Calculated properties

With r²SCAN+rVV10, we obtain for a free-standing (001) slab of monoclinic (P21/c) HfO2 with 6 cation layers (2×1 cell, bare, 1 Y_Hf + 1 H_i per 53 Å² cell, dopants in the outermost cation layer) (remark: not checked against measurements) an Y solution energy with bixbyite Y2O3 and H2O as sources and monoclinic HfO2 as sink of -1.836 eV per Y and a doping-induced shift of the dopant-side vacuum level relative to the far-side vacuum level of -0.65 eV. With ωB97M-V//ωB97X-D3(BJ), we obtain for the Ta(CH3)3Cl2···HCl precursor complex on the gas-phase protolysis pathway to Ta(CH3)2Cl3 + CH4 (singlet state) (remark: not checked against measurements) a ΔH(298 K) relative to separated reactants of -11.3 kJ/mol. Calculations on the recoil ejection of AlCl from the surface of Cl-modified Al(111) (10.9 Cl nm⁻² added to the bare surface) (kick along the outward normal to the group fragment of 1 Al and 1 Cl as a whole with ligands that it shared with its neighbours, which has 7 Al-Al and 1 Cl-Al bonds to the surface and whose Al lies 5.66 Å below the highest atom, 0.83 nm² cell at 0 K) with r²SCAN (remark: this method missed its lab check on differences between elements' cohesive energies) yield a frozen-atom removal energy (to take neutral fragment of 1 Al and 1 Cl far away with every atom frozen) of 2.52 eV. With PBEsol ΔSCF on r²SCAN+rVV10 geometries, we obtain for a C atom (in C5H4; bonded to H and 2 C, and to Rh of the surface; one of 4 alike) of the adsorbed product of the step C5H5* → C5H4* + H* (earlier: Cp is adsorbed alone) on clean Rh(111) surface (1.01 nm⁻² coverage) (remark: not checked against measurements; the product may have lower forms) a core-level C 1s binding-energy shift (relative to C bonded to H and 2 C in gaseous CpH, C-C 1.35 to 1.46 Å, after adding the adsorbate-free surface's work function) of -1.25 eV. Calculations on Y substituting for Hf paired with Sn substituting for Hf in m-HfO2 (charge +1, spin 1, about C1 symmetry, nucleus: O with 3 Hf at 2.05 to 2.21 Å, 2.59 Å from the atom with the most spin) with HSE06 yield an isotropic ¹⁷O hyperfine constant A_iso of -8.81 MHz, an anisotropic ¹⁷O hyperfine coupling constant b (A∥ = a + 2b) of -8.44 MHz, an e²qQ/h for ¹⁷O of -2.31 MHz, an asymmetry parameter of the electric-field-gradient (EFG) tensor of 0.68, an atomic spin population (Voronoi partitioning) of 0.098 electrons and a s-orbital spin population in the atom's PAW sphere of 0.003 electrons. With HSE06 on r²SCAN geometries, we obtain for an O atom (bonded to 2 Ga and 1 Zn; 3.28 Å from the defect) at interstitial H (charge -1; as a hydroxyl; nearest metals Ga at 2.3 Å, Zn at 2.4 Å, Ga at 2.5 Å, Ga at 2.5 Å and Zn at 2.7 Å) in amorphous Ga-Zn oxide (Ga:Zn = 2:1) (remark: such values missed their lab check; a learned potential made the glass; metals trap two of the electrons; includes a lasting rearrangement of the glass) an oxygen-17 quadrupolar coupling C_Q of 6.04 MHz. Calculations on amorphous indium-gallium oxide (2:1 In:Ga) (without defects) with r²SCAN (remark: such values missed their lab check; a learned potential made the glass) yield a site- and sample-averaged magnitude of the quadrupolar coupling C_Q for ¹⁷O (8 quenched samples) of 3.56 MHz, a site-averaged absolute NQCC (C_Q) of O-17, minimum among 8 quenched structures of 3.38 MHz, a ¹⁷O ⟨abs(C_Q)⟩ (max over 8 quenched cells) of 3.90 MHz, a 1σ dispersion of the mean absolute C_Q(¹⁷O) over 8 quenched samples of 0.20 MHz, a mean size of the quadrupole coupling C_Q of ⁷¹Ga, mean over 8 quenched samples of 17.5 MHz and a gallium-71 mean absolute C_Q (min of 8 quenched samples) of 15.0 MHz. Calculations on BH3* dissociation into BH2* + H* on the Ir(111) surface at an acac coverage of 3.1 nm⁻² (1.61 nm² cell, acac: acetylacetonate) with r²SCAN+rVV10//rev-vdW-DF2 (remark: the same calculation in rev-vdW-DF2 missed its lab check on clean surfaces' barriers; an adsorbed state may be short-lived; the layer has a lower arrangement that the search missed; the search may have missed a lower arrangement of the layer; no saddle was found on the path; further bonds break past the saddle; the top lies below the separated reactants or products) yield a barrier along the proposed path, relative to the adsorbed reactant of 0.07 eV. Calculations on Si on the Hf site paired with Si on the Hf site in HfSiO4 [I4_1/amd] (ground-state configuration in each charge state) with HSE06 (remark: the supercell may bias an open shell's anisotropy; not checked against measurements) yield a min eig(Pij), elastic dipole tensor, q = +1, EF − E_VBM = 0 (positive for expansion) of 8.4 eV, an intermediate principal value of the force dipole tensor (elastic dipole, positive for dilation of the crystal) in the +1 charge state, EF at the valence band top of 14.6 eV and a maximum eigenvalue of the elastic dipole tensor Pij for q = +1 and EF = E_VBM (positive = expansive) of 25.9 eV. Calculations on the cleavage of CH3I* into CH3* and I* on Al/Cu-terminated η2-CuAl(001) (setting with b shortest and a longest) with harmonic transition-state theory on RPBE//rev-vdW-DF2 yield a log10 of the forward rate constant in s⁻¹ at 200 °C of 6.3, a log10 of the forward rate constant in s⁻¹ at 300 °C of 7.3, a log10 of the forward rate constant in s⁻¹ at 400 °C of 8.0, a log10 kb (s⁻¹ per site, unit coverages) at 300 °C of -9.3 and a log10 γ at 300 °C, γ = reaction probability per gas-surface collision of -7.1. Calculations on Ni(PF3)4/SiH4/H2 thermal ALD of NiSi on Ni/Si-terminated NiSi(010), cell axes ordered b < a < c (doses: 10 Pa for 2 s then 100 Pa for 10 s then 100 Pa for 10 s, with 5 s purges) with a mean-field microkinetic model on r²SCAN+rVV10//rev-vdW-DF2 (worse than guessing on published processes) (remark: this model missed its lab check; no growth of NiSi; that may be false, as this functional puts deposition too far uphill) yield a net number of Ni atoms deposited per unit area per cycle at 100 °C of 0.00 atoms/nm², a net number of Si atoms deposited per unit area per cycle at 100 °C of 0.00 atoms/nm², a net number of Ni atoms deposited per unit area per cycle at 200 °C of 0.00 atoms/nm², a net number of Si atoms deposited per unit area per cycle at 200 °C of 0.00 atoms/nm², a net number of Ni atoms deposited per unit area per cycle at 300 °C of 0.00 atoms/nm² and a net number of Si atoms deposited per unit area per cycle at 300 °C of 0.00 atoms/nm². Calculations on an individual Ti adatom at the Pd(111) B-step with triangular microfacets with transition-state theory on PBEsol (remark: the same calculation in r2SCAN+rVV10 missed its lab check on barriers; the adatom is metastable, as it's lower once it enters or rearranges the surface; the program warned about an electronic state; the prefactor is assumed, and may be tenfold off; only a scale, as the barrier is under 3 kT) yield a kex,down per path (T = 400 °C) of 3.4e+11 s⁻¹. With r²SCAN, we obtain for a Zn atom (bonded to 4 O and 1 H; to 5 O without the defect; 2.15 Å from the defect) at an O vacancy holding one H (charge -1; as H on metal; the missing O was bonded to 2 In and 2 Zn; nearest metals Zn at 1.8 Å, In at 1.8 Å, Zn at 2.3 Å, In at 2.3 Å and Zn at 3.3 Å) in amorphous indium-zinc oxide (2:1 In:Zn) (remark: such values missed their lab check; a learned potential made the glass; the structure isn't a minimum in HSE06; it may ionize in a larger cell; metals trap two of the electrons, and in HSE06 such forms are almost never as stable as charge +1) an electric quadrupole interaction constant C_Q(⁶⁷Zn) of 24.4 MHz and an EFG tensor asymmetry of 0.36. With GGA-PBEsol, we obtain for Hf0.5Zr0.5O2 (polar orthorhombic, No. 29) doped with Al on 6.25% of cation sites and H on 3.12% of anion sites (zero stress, single Hf15Zr15Al2O62H2 SQS, lowest-energy unconstrained switching path found, 32 f.u. reversed) (remark: not checked against measurements) an activation barrier for ferroelectric switching of 40.1 meV per formula unit. Calculations on an O atom (neighbours Ga at 1.83 Å (which has 4 O), Zn at 1.95 Å (4 O), Zn at 1.96 Å (4 O); 3.17 Å from the defect) at an O vacancy holding one H (charge -1; as H on metal; the missing O was bonded to 2 Ga and 1 Zn; nearest metals Ga at 1.8 Å, Ga at 1.8 Å, Zn at 2.4 Å, Zn at 3.0 Å and Zn at 3.3 Å) in amorphous gallium-zinc oxide (1:1 Ga:Zn) with r²SCAN (remark: not checked against measurements; a learned potential made the glass; metals trap two of the electrons; without the cell's charged background, about 0.2 eV higher per unit of positive charge; with the core hole its sign may differ) yield an initial-state O 1s core-level shift (CLS) from the mean O binding energy in the defect-free film of -0.55 eV and an initial-state O 1s core-level binding energy shift relative to the same atom in the defect-free structure of -0.70 eV. With HSE06 ΔSCF on r²SCAN+rVV10 geometries, we obtain for a C atom (in C4H11O2Si; bonded to 3 H and O) of the adsorbed product of the step O-Si(nPr)(OMe)2* + H2O → O-Si(nPr)(OH)(OMe)* + MeOH (earlier: Si(nPr)(OMe)3 binds at O-H and loses OMe as MeOH) on OH-terminated amorphous SiO2 (4.1 OH nm⁻²) (0.69 nm⁻² coverage) (remark: not checked against measurements; one small patch, and a learned potential made the glass; the surface is metastable, as it has a lower form; the product may have lower forms) a core-level C 1s binding-energy shift (relative to C bonded to 3 H and O in gaseous Si(nPr)(OMe)3, a mean over 3 such atoms) of -0.09 eV. Calculations on 2 Cl at a regular Si–Si bond near the interface of SiO2 on Si(001) [model 2] (Si side of interface 1, d = 1.9 Å) with TASK (remark: one site in one model; one charge is only metastable; the defect moves or rebonds away from this site; its rebonding leaves an atom further out short of a bond; the same calculation in HSE06 missed its lab check) yield an ε(+2/+1) − E_VBM, Si of -0.58 eV. With DD-PBE0 on HSE06 geometries, we obtain for S substituting for N paired with C substituting for N in 2H-AlN (charge +1, spin 1/2, about Cs symmetry, nucleus: C with 4 Al at 1.94 to 2.03 Å, part of the defect and with the most spin) a ¹³C isotropic hyperfine parameter a_iso of 28.6 MHz, an axial component b of the carbon-13 hyperfine tensor (A∥ = a + 2b) of 57.2 MHz and an atomic spin population (Voronoi partitioning) of 0.638 electrons. With r²SCAN, we obtain for the O atom (of those within 4 Å) whose 1s level changes most at an O vacancy holding two H (charge 0) in amorphous In-Zn oxide (In:Zn = 1:1) (remark: such values missed their lab check; a learned potential made the glass; some sites aren't minima in HSE06; some sites include a lasting rearrangement of the glass) a 7-site mean of the magnitude of C_Q = eQV_zz/h for O-17 of 2.64 MHz, a lowest absolute value of C_Q(¹⁷O) across 7 sites of 1.40 MHz, a max abs(C_Q) of ¹⁷O over 7 sites of 5.15 MHz and a SD (1σ) of abs(C_Q) for ¹⁷O over 7 sites of 1.35 MHz. With DD-PBE0 + transition-state theory with r²SCAN prefactors, we obtain for hydrogen interstitial (H_i) in a-In-Ga-Zn-O with In:Ga:Zn = 5:1:6 (sample #1, 162 atoms) (remark: a learned potential made the glass; the activation energy is too high, to judge by measurements) a log10 of the pre-exponential factor of the diffusion coefficient in cm²/s, q = +1, from 100 to 400 °C of -0.9. With RPBE//r²SCAN+rVV10, we obtain for the removal of one surface atom as CCl(g) on diamond(111), with one H on each top C atom, after replacing 1.1 H per nm² by Cl (0.88 nm² cell) (remark: not checked against measurements; an upper bound) an energy of removal at the most favourable site found, using surface ligands where any are needed of 8.75 eV. With rev-vdW-DF2, we obtain for Nb(CH3)3Cl2 adsorbed on the N(CH3)2-precovered Si-terminated NbSi2(10-12) surface (3.3 N(CH3)2/nm²) (slab cell with a surface area of 1.53 nm²) (remark: the layer rearranges into a higher form than its reference, and a lower one may exist; the search may have missed a lower arrangement of the layer) a shortest Nb-Si distance (adsorbate Nb, surface Si) of 2.51 Å, a nearest-neighbour distance from adsorbate Nb to surface Nb of 3.28 Å, a shortest C-Si distance (adsorbate C, surface Si) of 1.97 Å, a shortest C-Nb distance (adsorbate C, surface Nb) of 2.58 Å, a shortest H-Nb distance (adsorbate H, surface Nb) of 2.10 Å and a shortest Cl-Nb distance (adsorbate Cl, surface Nb) of 2.54 Å. With harmonic transition-state theory on r²SCAN+rVV10//rev-vdW-DF2, we obtain for the reaction Sc(Me-amd)Cp2* → Sc(CH3NC(CH3)NCH2)Cp2* + H* on Al/Sc-terminated Al3Sc(111) precovered with 3.4 C2H5 per nm² (2.03 nm² cell, Me-amd: N,N'-dimethylacetamidinate) (remark: the same calculation in rev-vdW-DF2 missed its lab check on clean surfaces' barriers; may be too fast, as any rise to the separated fragments isn't counted) a log10 of the forward rate constant in s⁻¹ at 200 °C of -1.5, a log10 of the forward rate constant in s⁻¹ at 300 °C of 0.9, a log10 of the forward rate constant in s⁻¹ at 400 °C of 2.6 and a log10(sr) at 300 °C, with sr the reactive sticking coefficient without blocking by the layer of -11.5. With r²SCAN, we obtain for 2D Ge2STe (SnS prototype), top Ge+S, bottom Ge+Te (paraelectric phase, on the ferroelectric lattice) (remark: not checked against measurements; the gap closes away from the polar form, so it's sensitive to the k-mesh) a total energy minus that of the polar form of 709.82 meV per 4-atom cell. With HSE06 on r²SCAN geometries, we obtain for a Zn atom (bonded to 4 O; 2.78 Å from the defect) at interstitial H (charge -1; as H on metal; nearest metals Zn at 1.8 Å, In at 2.0 Å, Zn at 2.8 Å, Zn at 3.0 Å and In at 3.0 Å) in amorphous indium-zinc oxide (1:2 In:Zn) (remark: such values missed their lab check; a learned potential made the glass; usually not the lowest form at this charge) an electric quadrupole interaction constant C_Q(⁶⁷Zn) of 16.1 MHz. With binary-encounter-Bethe (BEB) theory on Hartree-Fock orbitals with an ωB97M-V threshold, we obtain for gaseous Ta(NMe2)2 (name: bis(dimethylamido)tantalum) (remark: not checked against measurements) a total ionisation cross section σ_ion for 8 eV electrons of 0.913 Å². With optB86b-vdW, we obtain for a ZrSSe (Se-Zr-S from the bottom) on PtSe2 bilayer sliding from AbC AbC to AbC BcA stacking (sites labeled bottom to top, uppercase for anions and lowercase for cations, strained to the same lattice parameter) (remark: not checked against measurements) a cell parameter a of 3.709 Å, a change in the potential step ΔV = V(vacuum above) − V(vacuum below) of 4.6 mV and a 2D ferroelectric polarization (half the magnitude of the out-of-plane dipole change per area on switching) of 0.021 pC/m. Calculations on the surface reaction SiH2N(C(CH3)(NCH3))(CH3)(ads) → Me-amd(ads) + SiH2(ads) on CoSi2(110) (Co/Si termination) (Me-amd: N,N'-dimethylacetamidinate) with r²SCAN+rVV10//rev-vdW-DF2 (remark: the same calculation in rev-vdW-DF2 missed its lab check) yield a barrier height from the adsorbed reactant to the transition state of 0.50 eV. With PBEsol ΔSCF on r²SCAN+rVV10 geometries, we obtain for a surface Mo atom (bonded to O and 10 Mo, and to O of the adsorbate; 1.1 Å below the adsorbate-free surface's top heavy atom; one of 2 alike) beside intact adsorbed Si(OEt)4 on Mo(110), with half a layer of O in threefold hollows (2×1) (coverage 0.89 per nm²) (remark: its lab check passed, but had no case like this; at best metastable, as a reacted form is lower) a binding energy of the Mo 3d5/2 photoemission line (zero at the Fermi level, calibrated using one measured line) of 228.07 eV and a Mo 3d5/2 binding energy shift relative to the substrate peak of 0.17 eV. Calculations on atomic Ta on TaSi2(10-12), Si termination, precovered by 15.7 Si per nm² (slab cell with a surface area of 1.53 nm²) with rev-vdW-DF2 (remark: this method missed its lab check on clean surfaces; the surface itself rearranges; the layer rearranges into a lower form than its reference; an adsorbed state may be short-lived; the layer is metastable) yield a formation energy, Ta(s) reference of -0.02 eV and a change in adsorption energy relative to the clean surface (positive = weaker binding) of -0.94 eV. With B3LYP-D4/C-PCM with no outer waters, we obtain for [Ag(C2H4NO2)(OH)]− in water (linear, singlet, ligand bound by 1 amine N; ligand, in any protonation state: glycinate) a largest harmonic wavenumber of 3800 cm-1. With r²SCAN ΔSCF, we obtain for an O atom (bonded to 1 Hf at 2.10 Å and 3 Mo at 2.11 to 2.29 Å; 2.2 Å from the defect's centre; 1.5 Å into the monoclinic HfO2(010) from the electrode's outer plane) at an O vacancy (1.7 Å into the monoclinic HfO2(010) from the electrode's outer plane) in a stack of (010)-oriented monoclinic HfO2 between (110)-oriented molybdenum electrodes with an additional 5.6 oxygen atoms per square nanometre (remark: atoms' shifts narrowly missed their lab check; one small model of the interface; the shift's zero is unsure by a few tenths of an eV) an oxygen 1s core-electron binding energy relative to its average between 3 and 5.5 Å from the metal in defect-free monoclinic HfO2(010) of -0.29 eV.